Simulation summary

At the optB88-vdW//rev-vdW-DF2 level, Rh(MeCp)(chd) adsorbed on Rh(111) (chd: 1,3-cyclohexadiene) (remark: the same calculation in rev-vdW-DF2 missed its lab check on binding energies) shows a harmonic Gibbs free energy of adsorption at 10 Pa and 200 °C of -0.08 eV, a harmonic Gibbs free energy of adsorption at 10 Pa and 300 °C of 0.19 eV and a harmonic Gibbs free energy of adsorption at 10 Pa and 400 °C of 0.45 eV.
At the r2SCAN+rVV10//rev-vdW-DF2 level, Al(C$_{2}$H$_{5}$)$_{2}$Cl on the Al/Sc-terminated (111) surface of Al$_{3}$Sc (remark: the same calculation in rev-vdW-DF2 missed its lab check on binding energies) shows a harmonic Gibbs free energy of adsorption at 10 Pa and 200 °C of -0.40 eV, a harmonic Gibbs free energy of adsorption at 10 Pa and 300 °C of -0.12 eV and a harmonic Gibbs free energy of adsorption at 10 Pa and 400 °C of 0.15 eV.
According to r2SCAN+rVV10//rev-vdW-DF2, Ti(CH3CH(CH3)O)4 adsorbed on N/Ti-terminated TiN(100) (remark: the same calculation in rev-vdW-DF2 missed its lab check on binding energies) has a harmonic Gibbs free energy of adsorption at 10 Pa and 200 °C of -2.73 eV, a harmonic Gibbs free energy of adsorption at 10 Pa and 300 °C of -2.34 eV and a harmonic Gibbs free energy of adsorption at 10 Pa and 400 °C of -1.95 eV.
According to r2SCAN+rVV10//rev-vdW-DF2, SiCl2 adsorbed on Si-terminated tetragonal MoSi2(112) (remark: the same calculation in rev-vdW-DF2 missed its lab check on binding energies) has a harmonic Gibbs free energy of adsorption at 10 Pa and 200 °C of -1.18 eV, a harmonic Gibbs free energy of adsorption at 10 Pa and 300 °C of -0.92 eV and a harmonic Gibbs free energy of adsorption at 10 Pa and 400 °C of -0.66 eV.
According to r2SCAN+rVV10//rev-vdW-DF2, MoH2Cp2 adsorbed on Mo(111) (remark: the same calculation in rev-vdW-DF2 missed its lab check on binding energies; some starts fell apart, so it may be short-lived) has a harmonic Gibbs free energy of adsorption at 10 Pa and 200 °C of -2.90 eV, a harmonic Gibbs free energy of adsorption at 10 Pa and 300 °C of -2.61 eV and a harmonic Gibbs free energy of adsorption at 10 Pa and 400 °C of -2.33 eV.
According to r2SCAN+rVV10//rev-vdW-DF2, HCHO adsorbed on Si-terminated ZrSi2(021) (axes c < a < b) (remark: the same calculation in rev-vdW-DF2 missed its lab check on binding energies) has a harmonic Gibbs free energy of adsorption at 10 Pa and 200 °C of -0.75 eV, a harmonic Gibbs free energy of adsorption at 10 Pa and 300 °C of -0.49 eV and a harmonic Gibbs free energy of adsorption at 10 Pa and 400 °C of -0.24 eV.
According to r2SCAN+rVV10//rev-vdW-DF2, Ir(hfac)(CO)2 adsorbed on Ir(111) (hfac: hexafluoroacetylacetonate) (remark: the same calculation in rev-vdW-DF2 missed its lab check on binding energies) has a harmonic Gibbs free energy of adsorption at 10 Pa and 200 °C of -2.11 eV, a harmonic Gibbs free energy of adsorption at 10 Pa and 300 °C of -1.79 eV and a harmonic Gibbs free energy of adsorption at 10 Pa and 400 °C of -1.47 eV.
According to rev-vdW-DF2, the cyclic adsorbate cyclo[CH$_{2}$CH$_{2}$CH$_{2}$CH$_{2}$CH$_{2}$CH$_{2}$CHCH] on a Ru(0001) slab (remark: this method missed its lab check on binding energies) has a harmonic Gibbs free energy of adsorption at 10 Pa and 200 °C of -0.57 eV, a harmonic Gibbs free energy of adsorption at 10 Pa and 300 °C of -0.28 eV and a harmonic Gibbs free energy of adsorption at 10 Pa and 400 °C of 0.01 eV.
According to rev-vdW-DF2, CH$_{3}$CH$_{2}$CH$_{3}$ adsorbate on NbSi$_{2}$(10$\bar{1}$2), Si-terminated (remark: this method missed its lab check on binding energies) has a harmonic Gibbs free energy of adsorption at 10 Pa and 200 °C of 0.75 eV, a harmonic Gibbs free energy of adsorption at 10 Pa and 300 °C of 0.96 eV and a harmonic Gibbs free energy of adsorption at 10 Pa and 400 °C of 1.17 eV.
According to optB88-vdW//rev-vdW-DF2, adsorbed SiBrCl$_{3}$ on Si–Ti-terminated C54-TiSi$_{2}$(131) (lattice constants ordered a < b < c) (remark: the same calculation in rev-vdW-DF2 missed its lab check on binding energies) has a harmonic Gibbs free energy of adsorption at 10 Pa and 200 °C of 0.21 eV, a harmonic Gibbs free energy of adsorption at 10 Pa and 300 °C of 0.45 eV and a harmonic Gibbs free energy of adsorption at 10 Pa and 400 °C of 0.69 eV.
At the r2SCAN+rVV10//rev-vdW-DF2 level, Cl atom adsorbed on the Al-terminated RuAl(100) surface (remark: the same calculation in rev-vdW-DF2 missed its lab check on binding energies) shows a harmonic Gibbs free energy of adsorption at 10 Pa and 200 °C of -3.25 eV, a harmonic Gibbs free energy of adsorption at 10 Pa and 300 °C of -3.05 eV and a harmonic Gibbs free energy of adsorption at 10 Pa and 400 °C of -2.86 eV.
According to optB88-vdW//rev-vdW-DF2, cyclic CH(SiCl$_{3}$)CHCHCHCH adsorbed on Si-terminated Mo$_{3}$Si(110) (remark: the same calculation in rev-vdW-DF2 missed its lab check on binding energies) has a harmonic Gibbs free energy of adsorption at 10 Pa and 200 °C of 0.53 eV, a harmonic Gibbs free energy of adsorption at 10 Pa and 300 °C of 0.82 eV and a harmonic Gibbs free energy of adsorption at 10 Pa and 400 °C of 1.11 eV.
According to rev-vdW-DF2, CO$_{2}$ on the Ni/Si-terminated (111) surface of NiSi (remark: this method missed its lab check on binding energies) has a harmonic Gibbs free energy of adsorption at 10 Pa and 200 °C of 0.27 eV, a harmonic Gibbs free energy of adsorption at 10 Pa and 300 °C of 0.51 eV and a harmonic Gibbs free energy of adsorption at 10 Pa and 400 °C of 0.75 eV.
At the optB88-vdW//rev-vdW-DF2 level, Cu(iPr-amd) adsorbed on Al-terminated θ-CuAl2(001) (iPr-amd: N,N'-diisopropylacetamidinate) (remark: the same calculation in rev-vdW-DF2 missed its lab check on binding energies) shows a harmonic Gibbs free energy of adsorption at 10 Pa and 200 °C of -2.81 eV, a harmonic Gibbs free energy of adsorption at 10 Pa and 300 °C of -2.49 eV and a harmonic Gibbs free energy of adsorption at 10 Pa and 400 °C of -2.17 eV.
According to r2SCAN+rVV10//rev-vdW-DF2, SiCl$_{3}$OC(CH$_{3}$)(CHC(CH$_{3}$)(O)) adsorbed at the Si-terminated (111) face of NiSi$_{2}$ (remark: the same calculation in rev-vdW-DF2 missed its lab check on binding energies; a lower, chelated state may have been missed) has a harmonic Gibbs free energy of adsorption at 10 Pa and 200 °C of -0.35 eV, a harmonic Gibbs free energy of adsorption at 10 Pa and 300 °C of -0.04 eV and a harmonic Gibbs free energy of adsorption at 10 Pa and 400 °C of 0.27 eV.
According to r2SCAN+rVV10//rev-vdW-DF2, CO adsorbed on Si-terminated t-WSi$_{2}$(112) (remark: the same calculation in rev-vdW-DF2 missed its lab check on binding energies) has a harmonic Gibbs free energy of adsorption at 10 Pa and 200 °C of 0.35 eV, a harmonic Gibbs free energy of adsorption at 10 Pa and 300 °C of 0.58 eV and a harmonic Gibbs free energy of adsorption at 10 Pa and 400 °C of 0.82 eV.
At the r2SCAN+rVV10//rev-vdW-DF2 level, SiF$_{2}$I$_{2}$* on mixed Ru/Si-terminated RuSi(110) (CsCl structure) (remark: the same calculation in rev-vdW-DF2 missed its lab check on binding energies; an adsorbed state has a lower form, perhaps behind a barrier) shows a harmonic Gibbs free energy of adsorption at 10 Pa and 200 °C of 0.35 eV, a harmonic Gibbs free energy of adsorption at 10 Pa and 300 °C of 0.61 eV and a harmonic Gibbs free energy of adsorption at 10 Pa and 400 °C of 0.87 eV.
At the rev-vdW-DF2 level, C$_{2}$H$_{2}$ adsorbate on CoSi$_{2}$(111), Si-terminated (remark: this method missed its lab check on binding energies) shows a harmonic Gibbs free energy of adsorption at 10 Pa and 200 °C of -1.18 eV, a harmonic Gibbs free energy of adsorption at 10 Pa and 300 °C of -0.92 eV and a harmonic Gibbs free energy of adsorption at 10 Pa and 400 °C of -0.65 eV.
According to r2SCAN+rVV10//rev-vdW-DF2, Al(N(CH$_{3}$)$_{2}$)2Cl adsorbed on the Al/Ir-terminated IrAl(110) surface (remark: the same calculation in rev-vdW-DF2 missed its lab check on binding energies) has a harmonic Gibbs free energy of adsorption at 10 Pa and 200 °C of -1.59 eV, a harmonic Gibbs free energy of adsorption at 10 Pa and 300 °C of -1.27 eV and a harmonic Gibbs free energy of adsorption at 10 Pa and 400 °C of -0.96 eV.
At the RPBE//rev-vdW-DF2 level, SiI$_{4}$* on Si-terminated TiSi(210) (cell axes b < c < a) (remark: the same calculation in rev-vdW-DF2 missed its lab check on binding energies; an adsorbate has partly split; some starts fell apart, so it may be short-lived) shows a harmonic Gibbs free energy of adsorption at 10 Pa and 200 °C of 0.46 eV, a harmonic Gibbs free energy of adsorption at 10 Pa and 300 °C of 0.71 eV and a harmonic Gibbs free energy of adsorption at 10 Pa and 400 °C of 0.95 eV.
At the rev-vdW-DF2 level, N$_{2}$ on the Al/Co-terminated (110) surface of CoAl (remark: this method missed its lab check on binding energies) shows a harmonic Gibbs free energy of adsorption at 10 Pa and 200 °C of 0.19 eV, a harmonic Gibbs free energy of adsorption at 10 Pa and 300 °C of 0.42 eV and a harmonic Gibbs free energy of adsorption at 10 Pa and 400 °C of 0.64 eV.
According to r2SCAN+rVV10//rev-vdW-DF2, Cu(P(CH3)3)Cp adsorbed on Cu(111) (remark: the same calculation in rev-vdW-DF2 missed its lab check on binding energies) has a harmonic Gibbs free energy of adsorption at 10 Pa and 200 °C of -0.18 eV, a harmonic Gibbs free energy of adsorption at 10 Pa and 300 °C of 0.09 eV and a harmonic Gibbs free energy of adsorption at 10 Pa and 400 °C of 0.36 eV.
At the RPBE//rev-vdW-DF2 level, CH3C(O)CHCCH2 adsorbed on Si-terminated IrSi(011) (axes b < a < c) (remark: the same calculation in rev-vdW-DF2 missed its lab check on binding energies) shows a harmonic Gibbs free energy of adsorption at 10 Pa and 200 °C of 0.05 eV, a harmonic Gibbs free energy of adsorption at 10 Pa and 300 °C of 0.37 eV and a harmonic Gibbs free energy of adsorption at 10 Pa and 400 °C of 0.69 eV.
At the RPBE//rev-vdW-DF2 level, PH$_{3}$ adsorption on Si-terminated MnP-type RhSi(011), axes ordered b < a < c (remark: the same calculation in rev-vdW-DF2 missed its lab check on binding energies) shows a harmonic Gibbs free energy of adsorption at 10 Pa and 200 °C of 0.66 eV, a harmonic Gibbs free energy of adsorption at 10 Pa and 300 °C of 0.90 eV and a harmonic Gibbs free energy of adsorption at 10 Pa and 400 °C of 1.13 eV.